DFT results

r2SCAN meta-GGA gives V2Ta2C3 [C2/m] a maximum zone-center phonon frequency without the nonanalytic correction of 733 cm⁻¹.
r²SCAN+rVV10 predicts that Zn2Ni6B [Fm-3m] has a maximum zone-center phonon frequency without the nonanalytic correction of 687 cm⁻¹.
r2SCAN meta-GGA gives Hf2Te [C2/m] a maximum zone-center phonon frequency without the nonanalytic correction of 181 cm⁻¹.
r2SCAN meta-GGA gives Hf2NiN2 [I4/mmm] a maximum zone-center phonon frequency without the nonanalytic correction of 623 cm⁻¹.